First-principles data

| Compound | Symmetry | System | Theory | Remark | Result |
|---|---|---|---|---|---|
| (010) monoclinic F3 In2 surface | C2/m | 8.6 Å film | AM05 | - | surface energy 0.27 J m-2 |
| rhombohedral C1 N3 Ti3 V1 | R3m | - | DFT-PBEsol | - | DOS near E$_{F}$ (about ±0.4 eV) 0.422 states/eV per atom |
| hexagonal Bi3 Ca5 O12 | P-62m | Ca$_{\mathrm{Bi}}^{×}$ defect, 40-atom cell, from the pure elements | DFT-HSE06 | doubtful: it includes the strain energy of another functional's geometry | formation energy E$_{f}$ -1.97 eV |
| (100) tetragonal Fe1 Hf4 surface | I4/m | 7.7 Å film | DFT-HSE06 | doubtful: it includes the strain energy of another functional's geometry | surface energy 2.14 J m-2 |
| (010) orthorhombic Al1 Ga1 S3 surface | Pnma | 5.3 Å film | DFT-r2SCAN | - | surface energy 0.52 J m-2 |
| (110) tetragonal Cu1 Rh8 surface | I4/mmm | 11.3 Å film | DFT-r2SCAN | - | mean NN distance 2.614 Å; extent of the slab's atomic coordinates along the surface normal 9.291 Å; minimum nearest-neighbour distance 2.582 Å |
| PdAuAl4 | P4/mmm | - | DFT-PBEsol | without LO-TO splitting | highest Γ-point phonon frequency 304 1/cm |
| VWGe4 | C2/m | (110) surface, 6.1 Å film | DFT-r2SCAN | - | calculated band gap E$_{g}$ 0.00 eV |
| TaNbV2O10 | P1 | neutral O vacancy (site 8 of 10), 28-atom cell | DFT-r2SCAN | - | net magnetic moment of the simulation cell (spin only) 2 μ_B; maximum local spin moment 0.800 μ_B |
| tetragonal Ag1 Pd6 Sb1 | P4/mmm | Li$_{\mathrm{Ag}}$ defect, 1 in 4 | TM | doubtful: it includes the strain energy of another functional's geometry | substitutional energy -0.57 eV |
| rhombohedral Ba6 Mo1 O12 W1 | R-3 | - | DFT-PBEsol | - | ε$_{∞}$ (isotropic average) 4.334; mean long-wavelength refractive index 2.082; optical anisotropy Δn (n$_{e}$ − n$_{o}$) -0.067 |
| monoclinic In2 N4 Sc1 Y1 | C2/m | - | DFT-r2SCAN | - | static k value 61.8 |